First-principles data

r2SCAN+rVV10 run on Si27C18O45H54 model of organosilicate glass (SiCOH) with a methyl-to-silicon ratio of 2:3, reaction Si-O + H2O → Si-OH + H-O of one molecule with one Si-O bond, transition state for one representative 1.62 Å bond, attacked Si coordinated to 3 O and 1 C, leaving O coordinated to 2 Si at 150° to that bond (remark: the glass is a bond-switching model) finished: d(Si–O) between the attacked and leaving atoms = 1.94 Å, Si–O_mol distance at the attacked Si = 1.80 Å, d(O_molecule–H_transferred) = 1.37 Å, distance between the leaving O and the transferred H = 1.07 Å
r2SCAN+rVV10 run on a-HfSiO4, reaction Si-O + H2 → Si-H + H-O of one molecule with one Si-O bond, at one 1.62 Å bond picked for a low transition state, with the attacked Si bonded to 4 O, and the leaving O to 1 Si and 2 Hf at angles of 98° and 155° to the bond, in the product (remark: a learned potential made the glass; other bonds change too; the attacked bond doesn't fully break) finished: d(Si–O) between the attacked and leaving atoms = 1.71 Å, internuclear distance r between the target silicon and the molecule's hydrogen atom that attacks it = 1.58 Å, internuclear distance r between the attacking and transferred H atoms of the molecule = 1.90 Å, distance between the leaving O and the transferred H = 0.98 Å
r2SCAN+rVV10 run on a-Al2SiO5, reaction Si-O + H2O → Si-OH + H-O of one molecule with one Si-O bond, in the reactant complex for cleavage of one typical Si–O bond (length 1.6 Å, Si–O–Si angle 137°, Si center bound to 4 O, departing O to 2 Si) (remark: a learned potential made the glass; other bonds change too) finished: d(Si–O) between the attacked and leaving atoms = 1.60 Å, Si–O_mol distance at the attacked Si = 2.90 Å, d(O_molecule–H_transferred) = 1.04 Å, distance between the leaving O and the transferred H = 2.91 Å
r2SCAN+rVV10 run on a-SiO2, reaction Si-O + HCl → Si-Cl + H-O of one molecule with one Si-O bond, product state for one 1.63 Å Si–O bond chosen for a low-energy transition state, attacked Si bonded to 4 O, leaving O bonded to 2 Si with a bond angle of 122° (remark: a learned potential made the glass) finished: d(Si–O) between the attacked and leaving atoms = 3.28 Å, Si–Cl_mol distance at the attacked Si = 2.05 Å, d(Cl_molecule–H_transferred) = 2.52 Å, distance between the leaving O and the transferred H = 0.96 Å
r2SCAN+rVV10 run on non-crystalline SiO2 with 1 mol of OH per 6 mol of Si (simulation cell Si36O75H6), reaction Si-OH + HCl → Si-Cl + H2O of one molecule with one Si-OH bond, at one 1.62 Å bond picked for a low transition state, with the attacked Si bonded to 4 O, and the leaving O to 1 H and 1 Si at an angle of 118° to the bond, at the transition state (remark: the glass is a bond-switching model; a higher saddle may lie on the way) finished: d(Si–O) between the attacked and leaving atoms = 1.76 Å, Si–Cl_mol distance at the attacked Si = 2.59 Å, d(Cl_molecule–H_transferred) = 1.94 Å, distance between the leaving O and the transferred H = 1.00 Å
r2SCAN+rVV10 run on Si30C10O55H30 supercell representing OSG (SiCOH) with 1 terminal methyl per 3 Si, reaction Si-O + NH3 → Si-NH2 + H-O of one molecule with one Si-O bond, at one 1.63 Å bond picked for a low product, with the attacked Si bonded to 3 O and 1 C, and the leaving O to 2 Si at an angle of 151° to the bond, in the product (remark: the glass is a bond-switching model) finished: d(Si–O) between the attacked and leaving atoms = 3.94 Å, Si–N_mol distance at the attacked Si = 1.73 Å, d(N_molecule–H_transferred) = 1.76 Å, distance between the leaving O and the transferred H = 1.00 Å
r2SCAN+rVV10 run on phosphosilicate glass with one P to eight Si (modelled as Si32P4O74), reaction Si-O + HBr → Si-Br + H-O of one molecule with one Si-O bond, at one 1.61 Å bond picked as typical, with the attacked Si bonded to 4 O, and the leaving O to 2 Si at an angle of 162° to the bond, with the molecule beside it, before it reacts (remark: the glass is a bond-switching model) finished: d(Si–O) between the attacked and leaving atoms = 1.62 Å, Si–Br_mol distance at the attacked Si = 3.75 Å, d(Br_molecule–H_transferred) = 1.44 Å, distance between the leaving O and the transferred H = 4.09 Å
r2SCAN+rVV10 run on a-Zn2SiO4, reaction Si-O + H2O → Si-OH + H-O of one molecule with one Si-O bond, at one 1.65 Å bond picked as typical, with the attacked Si bonded to 4 O, and the leaving O to 1 Si and 2 Zn at angles of 117° and 134° to the bond, at the transition state (remark: a learned potential made the glass; other bonds change too; the highest of 2 saddles) finished: d(Si–O) between the attacked and leaving atoms = 1.91 Å, Si–O_mol distance at the attacked Si = 2.15 Å, d(O_molecule–H_transferred) = 2.55 Å, distance between the leaving O and the transferred H = 0.99 Å